Relaxed structures from a DFT study of the etch step (*N)3SiF + HF(g) → (*N)2SiF2 + *NH (HF breaking the Si-N back bond, with a neighbouring group of the surface as the proton's relay) on β-Si3N4(10-10) with 4.5 NH2 and 4.5 NH per nm²

They can include metastable forms, forms that only their symmetry keeps from distorting, and reference structures, such as a clean host or a free molecule. Many lattices were held, and may come from another functional. Learned potentials proposed many of the starting structures, and made any amorphous part.

A slab (2 F, 29 H, 53 N and 36 Si atoms), relaxed in r2SCAN+rVV10 with the first 48 atoms held:
120
Lattice="11.5584 0 0 -1.5723 11.451 0 0 0 25" pbc="T T F"
H 10.957 0.417 6
H 8.768 2.325 6
H 6.58 4.234 6
H 4.391 6.142 6
H 2.203 8.051 6
H 0.014 9.96 6
H 4.838 0.961 7.159
H 2.649 2.869 7.159
H 0.461 4.778 7.159
H 9.831 6.686 7.159
H 7.642 8.595 7.159
H 5.454 10.504 7.159
Si 10.872 0.317 7.477
Si 8.683 2.225 7.477
Si 6.495 4.134 7.477
Si 4.306 6.042 7.477
Si 2.118 7.951 7.477
Si -0.071 9.859 7.477
N 5.232 0.477 7.955
N 9.247 0.663 7.975
N 3.044 2.386 7.955
N 7.058 2.571 7.975
N 0.855 4.294 7.955
N 4.87 4.48 7.975
N 10.225 6.203 7.955
N 2.681 6.388 7.975
N 8.037 8.111 7.955
N 0.493 8.297 7.975
N 5.848 10.02 7.955
N 9.863 10.205 7.975
N 0.355 1.511 8.179
N 9.725 3.42 8.179
N 7.536 5.328 8.179
N 5.348 7.237 8.179
N 3.159 9.145 8.179
N 0.971 11.054 8.179
Si 1.998 1.187 8.629
Si -0.191 3.095 8.629
Si 9.18 5.003 8.629
Si 6.991 6.912 8.629
Si 4.803 8.82 8.629
Si 2.614 10.729 8.629
Si 6.138 1.516 8.997
Si 3.95 3.425 8.997
Si 1.761 5.333 8.997
Si -0.427 7.242 8.997
Si 8.943 9.15 8.997
Si 6.754 11.059 8.997
N 7.252 0.594 9.947
N 5.062 2.501 9.95
N 2.872 4.412 9.95
N 0.685 6.325 9.942
N 10.058 8.239 9.948
N 7.873 10.145 9.951
N 2.11 1.272 10.347
N 2.744 10.829 10.349
N -0.073 3.183 10.354
N 9.299 5.088 10.359
N 7.11 6.994 10.36
N 4.934 8.914 10.354
Si 3.256 0.378 11.292
Si 1.055 2.269 11.3
Si 10.417 4.167 11.308
Si 8.227 6.074 11.314
Si 6.045 7.989 11.314
Si 3.873 9.913 11.298
Si 7.38 0.737 11.673
Si 5.186 2.64 11.681
Si 2.997 4.531 11.68
Si 0.807 6.437 11.664
Si 10.171 8.356 11.675
Si 7.992 10.273 11.681
N 6.828 2.315 12.135
N 2.438 6.114 12.142
N 0.257 8.017 12.141
N 9.015 0.401 12.153
N 4.634 4.219 12.157
N 9.633 9.934 12.179
N 0.153 1.224 12.349
N 4.139 1.438 12.29
N 1.941 3.337 12.304
N -0.24 5.241 12.311
N 9.148 7.138 12.306
N 2.96 8.861 12.339
N 6.971 9.048 12.29
N 0.771 10.762 12.317
N 4.776 10.973 12.278
N 9.529 3.133 12.377
N 7.338 5.043 12.386
N 5.141 6.96 12.386
Si 1.335 9.207 12.734
Si 10.09 1.56 12.843
Si 3.505 7.284 12.833
Si -0.842 11.124 12.809
Si 7.898 3.464 12.855
Si 5.707 5.38 12.865
H 0.164 4.76 13.106
H 9.53 6.671 13.12
H 2.129 2.975 13.237
H 7.204 8.691 13.207
H 3.897 1.444 13.275
H 4.723 10.845 13.278
F 1.229 9.092 14.348
N 3.363 7.059 14.539
N 10.094 1.307 14.556
N 7.842 3.181 14.557
N 5.652 5.139 14.572
N -0.721 11.133 14.562
H 1.721 0.863 14.775
F 2.314 1.702 14.818
H 6.928 3.398 14.949
H 2.415 7.011 14.89
H 9.178 1.47 14.966
H 10.763 1.896 15.045
H 4.748 5.387 14.966
H -0.26 10.325 14.966
H 9.935 11.306 15.004
H 8.542 3.683 15.093
H 6.367 5.642 15.086
H 3.875 7.716 15.118

A slab (2 F, 29 H, 53 N and 36 Si atoms), relaxed in r2SCAN+rVV10 with the first 48 atoms held:
120
Lattice="11.5584 0 0 -1.5723 11.451 0 0 0 25" pbc="T T F"
H 10.957 0.417 6
H 8.768 2.325 6
H 6.58 4.234 6
H 4.391 6.142 6
H 2.203 8.051 6
H 0.014 9.96 6
H 4.838 0.961 7.159
H 2.649 2.869 7.159
H 0.461 4.778 7.159
H 9.831 6.686 7.159
H 7.642 8.595 7.159
H 5.454 10.504 7.159
Si 10.872 0.317 7.477
Si 8.683 2.225 7.477
Si 6.495 4.134 7.477
Si 4.306 6.042 7.477
Si 2.118 7.951 7.477
Si -0.071 9.859 7.477
N 5.232 0.477 7.955
N 9.247 0.663 7.975
N 3.044 2.386 7.955
N 7.058 2.571 7.975
N 0.855 4.294 7.955
N 4.87 4.48 7.975
N 10.225 6.203 7.955
N 2.681 6.388 7.975
N 8.037 8.111 7.955
N 0.493 8.297 7.975
N 5.848 10.02 7.955
N 9.863 10.205 7.975
N 0.355 1.511 8.179
N 9.725 3.42 8.179
N 7.536 5.328 8.179
N 5.348 7.237 8.179
N 3.159 9.145 8.179
N 0.971 11.054 8.179
Si 1.998 1.187 8.629
Si -0.191 3.095 8.629
Si 9.18 5.003 8.629
Si 6.991 6.912 8.629
Si 4.803 8.82 8.629
Si 2.614 10.729 8.629
Si 6.138 1.516 8.997
Si 3.95 3.425 8.997
Si 1.761 5.333 8.997
Si -0.427 7.242 8.997
Si 8.943 9.15 8.997
Si 6.754 11.059 8.997
N 7.258 0.598 9.939
N 5.069 2.509 9.939
N 2.878 4.412 9.941
N 0.692 6.326 9.94
N 10.066 8.23 9.941
N 7.873 10.136 9.943
N 2.093 1.27 10.364
N -0.089 3.182 10.362
N 9.281 5.103 10.367
N 7.077 7.009 10.364
N 4.892 8.913 10.361
N 2.718 10.831 10.361
Si 3.25 0.402 11.314
Si 1.043 2.269 11.327
Si 10.406 4.162 11.318
Si 8.206 6.085 11.316
Si 6.025 8.007 11.324
Si 3.877 9.943 11.307
Si 7.4 0.768 11.658
Si 5.209 2.677 11.659
Si 3.009 4.566 11.663
Si 0.798 6.42 11.657
Si 10.144 8.361 11.661
Si 8.007 10.297 11.666
N 9.033 0.423 12.125
N 6.843 2.343 12.122
N 4.648 4.253 12.127
N 2.448 6.152 12.12
N 9.653 9.959 12.125
N 0.18 7.944 12.176
N 4.181 1.468 12.267
N 1.966 3.359 12.279
N -0.224 5.202 12.322
N 9.094 7.164 12.324
N 6.969 9.073 12.298
N 4.805 11.005 12.275
N 0.17 1.236 12.414
N 9.515 3.145 12.398
N 7.319 5.068 12.399
N 5.121 6.999 12.416
N 3.032 8.971 12.493
N 0.847 10.873 12.509
Si 10.094 1.569 12.873
Si 7.891 3.491 12.867
Si 5.691 5.412 12.871
Si 3.476 7.332 12.86
Si -0.832 11.096 12.894
H 10.745 5.581 13.058
H 8.502 7.53 13.061
H 3.939 1.506 13.248
H 1.59 3.523 13.204
H 0.13 7.922 13.195
H 6.516 9.325 13.168
H 4.507 11.099 13.237
Si 1.876 9.84 13.408
F 2.691 10.788 14.431
F 1.165 8.897 14.483
N 10.013 1.279 14.571
N 7.815 3.215 14.571
N 5.622 5.156 14.58
N 3.322 7.031 14.559
N -0.912 10.77 14.573
H 2.376 6.894 14.889
H 9.116 1.549 14.967
H 6.899 3.438 14.954
H 4.727 5.459 14.959
H 9.733 10.909 14.989
H 10.755 1.706 15.115
H 8.512 3.723 15.106
H 6.354 5.639 15.09
H 3.777 7.693 15.178
H -0.202 11.167 15.175
